r2SCAN with semicore states gives an O atom (bonded to 3 In at 2.12 to 2.16 Å) in amorphous In2O3 (melt-quench model no. 6, without defects) (remark: such values missed their lab check; a learned potential made the glass) an electric quadrupole coupling constant C_Q of the O-17 nucleus of 4.10 MHz.

PBEsol on HSE06 geometries predicts that Y on Hf's site next to interstitial H in HfZrO4 (Pc) (polar orthorhombic phase, Hf and Zr in alternate (001) planes, charge -1, spin 1/2, about C1 symmetry) (remark: this charge is never the stable one) has a N↑ − N↓ summed over all H atoms of 0.20 electrons, a N↑ − N↓ summed over all Hf atoms of 0.08 electrons, a N↑ − N↓ summed over all O atoms of 0.28 electrons, a N↑ − N↓ summed over all Y atoms of 0.02 electrons and a N↑ − N↓ summed over all Zr atoms of 0.42 electrons.

ωB97M-V/SMD//B3LYP-D4 gives F⁻-induced Si–O bond scission in the SiGe model cluster SiH(GeH3)2-OH in water (3 additional explicit H₂O, etchant at 1 mol L⁻¹, associative reaction path) (remark: this method missed its lab check; the change with temperature is unreliable; rough, as its top isn't a saddle) a Gibbs free energy barrier at 80 °C (largest rise from the reactants or any preceding minimum) of 99.5 kJ/mol and a log10(k_Eyring/s⁻¹) per bond at 80 °C with 1 mol/L etchant of -1.9.

DD-PBE0 on HSE06 geometries predicts that the N_O-La_Zr complex in monoclinic ZrO2 (charge +1, spin 1/2, on the O site with 3 Zr at a mean 2.09 Å, about C1 symmetry, nucleus: Zr with 7 O at 2.06 to 2.33 Å, 3.22 Å from the atom with the most spin) (remark: the isotropic part is numerically unsure by about 3 MHz; the isotropic part lacks core polarization) has an isotropic ⁹¹Zr HFCC of -13.3 MHz.

LAK on r2SCAN geometries predicts that an O atom (bonded to 4 In at 2.14 to 2.39 Å) in amorphous InZnO_x (In/Zn = 1/1) (melt-quench model no. 7, without defects) (remark: such values missed their lab check; a learned potential made the glass) has an electric quadrupole coupling constant C_Q of the O-17 nucleus of 2.09 MHz.

DFT (r2SCAN) predicts that an O atom (bonded to 2 In, 1 Ga and 1 Zn; 2.72 Å from the defect) at interstitial H (charge -1; as H on metal; nearest metals In at 1.8 Å, In at 1.9 Å, Ga at 2.9 Å, Ga at 3.0 Å and Ga at 3.1 Å) in non-crystalline In–Ga–Zn oxide with [In]:[Ga]:[Zn] = 3:2:1 (remark: such values missed their lab check; a learned potential made the glass; usually not the lowest form at this charge; includes a lasting rearrangement of the glass) has an electric quadrupole coupling constant C_Q of the O-17 nucleus of -2.62 MHz and a ηQ of 0.61.

hybrid DFT (HSE06) predicts that Ta_Hf in polar orthorhombic HfO2 (No. 29) (charge -2, spin 1/2, about C1 symmetry, nucleus: O with 2 Hf at 2.03 to 2.10 Å and 1 Ta at 2.08 Å, 2.08 Å from the atom with the most spin) (remark: this charge is never the stable one; the electron may be partly the host's own) has an isotropic ¹⁷O hyperfine constant A_iso of -1.38 MHz, a ¹⁷O anisotropic hfi parameter (A∥ − a)/2 of -4.77 MHz, a ¹⁷O NQCC of 2.66 MHz, a quadrupolar asymmetry parameter ηQ of 0.39, a local spin population from Voronoi analysis of 0.044 electrons and a spin-up minus spin-down p occupation in the atom's PAW sphere of 0.013 electrons.

PBEsol on r2SCAN geometries gives In_Si in TiSi (No. 62) (rich limits from the elemental reference phases or the onset of spontaneous vacancy formation, neglecting secondary compound phases) (remark: not checked against measurements) an In impurity formation energy in the Ti-rich limit, referenced to bulk In of 0.67 eV and an In impurity formation energy in the Si-rich limit, referenced to bulk In of 2.38 eV.

HISS gives oxygen vacancy (V_O) in the vicinity of the GeO2/Ge(001) interface (1.9 Å into the amorphous GeO2 from interface 1, total charge 0, reaction: Ge-Ge + H2O → Ge-OH + H-Ge) (remark: one path at one site in one model; may include a change elsewhere in the stack; the products have a lower arrangement; not checked against measurements) an energy difference between final and initial states, E_f − Ei of 0.78 eV.

RPBE on r2SCAN geometries gives aluminum diffusing by the vacancy mechanism in NbSi2 (No. 180) (substitutional on the Si site, paired with V_Si) (remark: not checked against measurements; activation energies built on it missed their lab check) a migration barrier Em (∥ [001]) of 0.76 eV, an upper-bound activation energy for migration in three dimensions of 0.91 eV and a highest transition-state energy among the impurity hops, referenced to the ground-state impurity–vacancy complex of 0.72 eV.

HSE06 ΔSCF on r2SCAN+rVV10 geometries gives an N atom (in a molecule with no bond to the surface; bonded to 2 C and Ta; one of 3 alike) of intact adsorbed Ta(NtBu)(NEt2)3 on (0001)-oriented β-Si3N4 with surface concentrations of 6.0 × 10¹⁴ NH2/cm² and 6.0 × 10¹⁴ NH/cm² (adsorbate coverage of 0.67 per nm²) (remark: its lab check passed, but had no case like this) a binding energy Eb of the nitrogen 1s level with respect to the vacuum level of the surface without adsorbates (calibrated to one measured line) of 402.09 eV and a N 1s CLS relative to the substrate component of 1.66 eV.

hybrid DFT (HSE06) gives O on N's site next to Sc on Ga's site in wurtzite GaN (P63mc) (in its lowest form at each charge) (remark: not checked against measurements) an Ω_rel for q = +1 with EF at the valence-band maximum of 5.8 Å3, a ΔV_rel (q = +1, EF = EC) of 11.9 Å3, a strain derivative of the defect formation energy, dE_f/dε, for biaxial tension in the (001) plane, q = +1, EF at the VBM of -172 meV/%, a strain sensitivity of the defect formation energy under [100] uniaxial tensile stress, signed minimum over orientations (q = +1, Fermi level at VBM) of -64 meV/% and a max. dE_f/dε over orientations (uniaxial stress ∥ [100], tensile ε > 0, q = +1, EF = E_VBM) of -48 meV/%.